Simulation summary

DFT-r2SCAN predicts that SrMgAgGe2 (I-4m2) has a B_0 of 59 GPa.